Computed values

1. Zn2SSe [R-3m]: DFT (PBEsol) density of states N(E) averaged over approximately E_F ± 0.2 eV 0.261 states/eV per atom, Fermi-surface average of v_F 3.936 10⁵ m/s
2. Ge1 Pb1 [F-43m]: DFT (PBEsol) density of states N(E) averaged over approximately E_F ± 0.2 eV 0.163 states/eV per atom, Fermi-surface average of v_F 8.249 10⁵ m/s
3. In2AsN [P-4m2]: r2SCAN meta-GGA (remark: doubtful) density of states N(E) averaged over approximately E_F ± 0.2 eV 0.089 states/eV per atom
4. As1 Hg6 P1 [P-6m2], on the lattice of Hg6PSb: PBE+D3(BJ) density of states N(E) averaged over approximately E_F ± 0.2 eV 0.486 states/eV per atom